Calculated properties

Task: estimate the DFT (PBEsol) result for Cs2LiRhF6 (P-3m1) (+2% uniaxial strain along [11-20]).
Answer: mean transverse strain ε_trans -0.480 %

Task: estimate the r2SCAN meta-GGA result for In₃Al₂P₂Sb₃ (R3m) (+2.4% strain applied along the [11̄00] axis).
Answer: mean transverse strain ε_trans -0.587 %